Crystal, System, Method, Remark, Result
"2×1-reconstructed Ge(001), otherwise H-terminated", "reaction SiH2Cl2(g) → SiH2Cl* + Cl* (dissociative adsorption; SiH2Cl goes to the Ge atom and Cl to the Ga atom) at the two atoms of one dimer (bare Ge and bare Ga), 2.56 nm² cell", RPBE//r2SCAN+rVV10, not checked against measurements, E_ads of the unreacted molecule (negative = bound) 0.36 eV; reaction energy relative to the separated reactants -0.58 eV
Ge-doped monoclinic Hf0.75Zr0.25O2 (P21/c) with 6.25% of cation sites substituted, "stress-free, one quasi-random Hf23Zr7Ge2O64 cell", GGA-PBEsol, -, "orientationally averaged static dielectric constant, clamped cell 18.9; smallest principal component of the clamped static dielectric tensor 15.9; ε2^S (static, ε1^S ≤ ε2^S ≤ ε3^S, principal values) 19.3; largest eigenvalue of the static dielectric tensor at fixed strain 21.5"